DFT results

With optB88-vdW, we obtain for a neutral S vacancy in HfSSe (space group P3m1) (27-atom cell, from the pure elements) (remark: doubtful: it includes the strain energy of another functional's geometry) an E$_{f}$ of 4.4 eV.

Calculations on Al substituting for Cd in H2CdO2 (space group P-3m1) (under +1% of biaxial strain in the (0001) plane (on the ordered crystal's own axes), 1 in 6) with rev-vdW-DF2 yield an a of 3.578 Å, a lattice parameter c of 4.595 Å, a ⟨d⟩ from the doped site to its 6 NNs of 1.969 Å and an atomic volume change ΔΩ/Ω$_{0}$ of 0.435 %.